## monoclinic hafnium oxide (space group #14), F_O-N_O pair, 0 charge state, on two oxygen sites, the first with 3 hafnium neighbors at 2.04–2.14 Å, the second with 4 at 2.14–2.25 Å
r2SCAN meta-GGA results
remark: such values missed their lab check, which had only other elements; the frozen core may make Hf's shifts 10 to 20% too large
initial-state Hf 4f binding-energy shift from the perfect crystal (one atom 1.8 Å from the defect's centre, the lower in value of 2 sorts there): -0.12 eV
initial-state Hf 4f binding-energy shift from the perfect crystal (one atom 1.8 Å from the defect's centre, the higher in value of 2 sorts there): -0.01 eV
initial-state Hf 4f binding-energy shift from the perfect crystal (one atom 2.7 Å from the defect's centre): -0.19 eV
initial-state Hf 4f binding-energy shift from the perfect crystal (one atom 3.1 Å from the defect's centre): -0.22 eV
initial-state Hf 4f binding-energy shift from the perfect crystal (one atom 3.3 Å from the defect's centre): 0.19 eV

## ordered Hf₀.₅Zr₀.₅O₂ (space group #7), Oᵢ-Oᵢ pair, polar orthorhombic host with alternating hafnium and zirconium (001) planes, +2 charge state, on two oxygen sites, one with 2 Hf neighbors at 2.04–2.13 Å and 1 Zr at 2.17 Å, one with 2 Zr at 2.04–2.16 Å and 1 Hf at 2.13 Å
r2SCAN meta-GGA results
remark: such values missed their lab check, which had only other elements; the frozen core may make Hf's shifts 10 to 20% too large
initial-state Hf 4f binding-energy shift from the perfect crystal (one atom 2.3 Å from the defect's centre): 0.19 eV
initial-state Hf 4f binding-energy shift from the perfect crystal (one atom 2.4 Å from the defect's centre): 0.34 eV